When the reaction Sn(NMe2)4 → Sn(NMe2)3* + NMe2* (dissociative adsorption) on bare monoclinic HfO2(-111) (1.31 nm² cell) is calculated with r2SCAN+rVV10 (remark: crowded by its periodic images; the saddle covers only a later part of the step), the d(Sn–O) at the TS (bond formed) is 1.99 Å, the d(N–Hf) at the TS (bond formed) is 2.21 Å, the transition-state interatomic distance of the Sn–N bond broken in the reaction is 2.91 Å and the lower bound on the magnitude of the imaginary frequency at the transition state is 43 cm^-1.